First-principles data

Q: What does transition-state theory on HSE06-D3(BJ)//r²SCAN+rVV10 give for the reaction O-H* + Hf(MeCp)2Me(OMe) → O-Hf(MeCp)2(OMe)* + CH4 (Hf(MeCp)2Me(OMe) = methoxo(methyl)bis(methylcyclopentadienyl)hafnium) at a full inhibitor layer of (dimethylamino)trimethylsilane (bound by SiMe3(NMe2) + H* → SiC3H9* + C2H7N; 2.8 per nm²), less one molecule per cell, on a-SiO2 with an OH site density of 4.1 sites/nm² (in-plane cell area 1.45 nm², pressure of the gas 10 Pa) (remark: not checked against measurements; one patch of a glass that a learned potential made; the slab has a lower form; with estimated vibrations)?
A: The log10(k/s⁻¹) from the adsorbed state at 250 °C is -2.3.

Task: estimate the transition-state theory on rev-vdW-DF2//r²SCAN+rVV10 result for (cyclopentadienyl)tris(dimethylamido)hafnium adsorbed on a full inhibitor layer of C6H6 (bound by C6H6 → C6H6*; 2.5 per nm²) on clean (0001) facet of Ru (in-plane cell area 1.57 nm², pressure of the gas 10 Pa) (remark: not checked against measurements; with estimated vibrations).
Answer: log10 of the equilibrium fractional coverage of the molecular (non-dissociated) precursor state at 250 °C, ignoring its reactions -9.4

Task: estimate the LDA on r²SCAN+rVV10 geometries result for a free-standing (110) film of 8 cation layers cut from polar orthorhombic (Pca21) ZrO2 (polar axis c, with 3 × (O replaced by NH) on each face per 37 Å² cell) (remark: not checked against measurements).
Answer: surface energy (mean of both faces, relative to the crystal and free NH3 and H2O at 0 K) 3.1 J m⁻², energy above the monoclinic bulk (space group P21/c), with NH3 and H2O referenced to the free molecules at 0 K 934.4 meV per cation, bulk energy difference ΔE, parent phase minus monoclinic (P21/c) phase 40.1 meV per cation and energy per O-to-NH exchange on the clean film by reaction with NH3 and loss of H2O (products minus reactants) 1.053 eV

Q: What does HSE06-D3(BJ)//r²SCAN+rVV10 give for the reaction GaCl3(g) → GaCl2* + Cl* (dissociative adsorption; GaCl2 goes to the N rest atom and Cl to the Ga adatom) at an adatom and the nearest rest atom (bare Ga and bare N) on clean GaN(000-1)-(2×2) surface with Ga adatoms (A = 1.05 nm² per surface cell) (remark: not checked against measurements)?
A: The E_ads before reaction (negative = bound) is -4.83 eV and the energy change on going from the separated reactants to the product is -5.08 eV.

Task: estimate the HSE06 on r²SCAN geometries result for a Ga atom (bonded to 4 O; 3.61 Å from the defect) at an O vacancy (charge 0; the missing O was bonded to 1 Ga and 2 Zn; nearest metals Zn at 1.4 Å, Zn at 1.6 Å, Ga at 1.6 Å, Zn at 3.5 Å and Ga at 3.6 Å) in low-density a-InGaZnO4 (ρ = 5.24 g/cm³) (remark: such values missed their lab check; a learned potential made the glass; the sign means little, as η is near 1).
Answer: nuclear quadrupole coupling constant C_Q of ⁷¹Ga 20.5 MHz

Q: What does r²SCAN-D4//ωB97X-D3(BJ) give for the gas-phase dissociative electron attachment e⁻ + GeMe3(SMe) → GeMe3 + SMe⁻ (remark: not checked against measurements)?
A: The thermochemical threshold Eth(0 K) is 1.54 eV.

Q: What does r²SCAN+rVV10 give for a Pca2_1 HfO2 (011) slab in vacuum (8 cation layers) (polar along c, each face carrying 3 NH in place of 3 O per 37 Å²) (remark: not checked against measurements; includes the effect of the field from its faces' net charge; rough, as the bare film leaves this phase)?
A: The energy per O-to-NH exchange on the clean film by reaction with NH3 and loss of H2O (products minus reactants) is 1.240 eV.

Task: estimate the HSE06 + one-dimensional multiphonon theory result for a substitutional Co atom in diamond cubic Si (net spin moment: 1 μB for charge 0, 2 μB for charge -1) (remark: may be a broken-symmetry spin state; from an extrapolated curve; other routes probably dominate; such values missed their lab check badly, and real capture can be far faster).
Answer: direct multiphonon-emission cross section for conduction-band electron capture at 300 K, q = 0 2.1e-21 cm², direct multiphonon-emission cross section for conduction-band electron capture at 150 K, q = 0 1e-23 cm², direct multiphonon-emission cross section for conduction-band electron capture at 450 K, q = 0 5e-20 cm², Cn (300 K, direct multiphonon capture, defect charge q = 0 before capture) 4.3e-14 cm³/s, apparent activation energy for thermally activated electron capture, from σn(T) near 300 K, capture at charge 0 0.21 eV and hole capture cross-section σp at 300 K via direct multiphonon emission, defect charge q = -1 before capture 1.6e-18 cm²

Task: estimate the rev-vdW-DF2 result for the conversion of adsorbed AlCl3 and adsorbed RhCl3 into adsorbed AlCl4 and adsorbed RhCl2 on Al/Rh-terminated RhAl(110) (remark: this method puts whole depositions too far uphill).
Answer: ΔrE for separately adsorbed species -0.51 eV

Q: What does r²SCAN+rVV10 give for the reaction HfCl4 → HfCl3* + Cl* at a full inhibitor layer of acetylacetone (enol) (bound by Hacac → C5H7O2* + ½ H2; 2.7 per nm²) on clean (110) facet of W (A = 1.48 nm² per cell) (remark: not checked against measurements)?
A: The reaction energy from the separated reactants to the adsorbed products is -0.23 eV.

Task: estimate the DD-RSH-CAM result for the Si interstitial in wurtzite BeO (remark: a lower state may be missing; a charge may not be stable; the host's gap may be too wide; this method missed its lab check).
Answer: (−1/−2) defect level above the top of the valence band 8.60 eV and (−1/−2) defect level below the bottom of the conduction band 3.08 eV

Task: estimate the rev-vdW-DF2//r²SCAN+rVV10 result for the reaction [C6H5S]* + HfCl4 → Cl* + [C6H5S]HfCl3 at a full inhibitor layer of benzenethiol (bound by PhSH + NH2* → C6H5S* + NH3; 3.4 per nm²) on amorphous Si3N4 with 4.3 NH2 and 4.3 NH per nm² (1.16 nm² cell) (remark: not checked against measurements; its edge-sharing tetrahedra may be unusually reactive; one patch of a glass that a learned potential made; the slab has a lower form).
Answer: ETS − E(separated reactants) 1.67 eV, ETS − EIS, with the adsorbed state as initial state (IS) 2.07 eV, reaction energy from the separated reactants to the adsorbed products 0.28 eV and reaction energy between isolated reactants and isolated products 0.57 eV

Q: What does HISS give for an O vacancy with added H near the interface of amorphous HfO2 on amorphous InGaZn4O7 (1.0 Å into the amorphous HfO2 from interface 1) (remark: one site in one model; one charge is only metastable; the passivant doesn't stay bonded at the defect; includes a wider rearrangement of the stack; its depth differs with its charge; the same calculation in HSE06 missed its lab check)?
A: The +3/+1 CTL referenced to the VBM of amorphous InGaZn4O7 is 3.46 eV.

Task: estimate the CCSD(T)//ωB97X-D3(BJ) result for the gas-phase dissociative electron attachment e⁻ + RuCpCl → RuCl⁻ + Cp (remark: not checked against measurements; some of this molecule's thresholds have a large triples correction).
Answer: thermochemical threshold Eth(0 K) 3.27 eV

Q: What does r²SCAN+rVV10 give for one Ar atom in amorphous SiBCN containing 8 atomic percent hydrogen (modeled as Si28B24N54C8H10) (one cell's bottleneck, ring composition 4 Si, 4 B, 2 C, 6 N, center 1.71 Å from the nearest unperturbed host atom, shortest guest–host distance 2.22 Å (Ar–H)) (remark: the glass is a bond-switching model)?
A: The length of the jump through the saddle point is 11 Å, the maximum net displacement of a glass atom in the jump over the barrier is 1.5 Å, the single-jump Ea from the less stable side (coarser settings) is 1.72 eV and the ΔE‡ for that one hop from the deeper to the shallower site (coarser settings) is 1.75 eV.

Task: estimate the CCSD(T)//ωB97X-D3(BJ) result for the gas-phase dissociative electron attachment e⁻ + RuMeF3 → RuMeF2⁻ + F (remark: not checked against measurements; a ground state's spin is unsure).
Answer: thermochemical threshold Eth(0 K) 1.30 eV